First-principles data

Task: estimate the r2SCAN+rVV10 result for La2BiO2 (101) grown on SnO2 (100) (remark: this method failed a lab check: work of separation).
Answer: work of separation 1.74 J/m²

Q: What does r2SCAN+rVV10 give for RbLuO2 (10-14) grown on RbTbS2 (10-14)?
A: The work of separation is 0.615 J/m², the shortest distance across is 2.19 Å and the interface dipole is -1.32 eV.

Task: estimate the r2SCAN+rVV10 result for hexagonal La (0001) grown on BAs (111)B, coincidence cell 2 (remark: this method failed a lab check: work of separation).
Answer: work of separation 2.61 J/m²

Q: What does r2SCAN+rVV10 give for TbHg (110) grown on MgO (100), coincidence cell 2 (remark: this method failed a lab check: work of separation)?
A: The work of separation is 0.874 J/m².